AlLaN2 (I-42d); DFT (r2SCAN); density 5.71 g/cm3; decomposition energy ΔE_d (compound minus competing phases) 170 meV per atom; E_coh 5.70 eV atom⁻¹
Ca4ScSn3 (I4/mcm); DFT (r2SCAN); density 3.99 g/cm3; decomposition energy ΔE_d (compound minus competing phases) -10 meV per atom; E_coh 3.55 eV atom⁻¹; DOS at the Fermi level 0.18 per eV per atom
C12FrN12O11Rb11S (P1); r2SCANh; density 3.07 g/cm3
LuCu16B15S32 (P-4); B3LYP; density 4.03 g/cm3; decomposition energy ΔE_d (compound minus competing phases) 94 meV per atom
Ir2CuP2Br (I4/mmm); DFT (r2SCAN); density 8.96 g/cm3; decomposition energy ΔE_d (compound minus competing phases) 83 meV per atom; E_coh 4.85 eV atom⁻¹; DOS at the Fermi level 0.37 per eV per atom
PtSeI (Pmmn); rev-vdW-DF2; density 8.26 g/cm3; decomposition energy ΔE_d (compound minus competing phases) 32 meV per atom; DOS at the Fermi level 0.31 per eV per atom
ordered RbScTe1.5S0.5 (R3m); r2SCAN+rVV10; density 4.53 g/cm3; decomposition energy ΔE_d (compound minus competing phases) 35 meV per atom; E_coh 4.16 eV atom⁻¹
Al3O8Rb3Ti (Pnma); r2SCAN+rVV10; density 3.42 g/cm3; decomposition energy ΔE_d (compound minus competing phases) 6 meV per atom; E_coh 5.72 eV atom⁻¹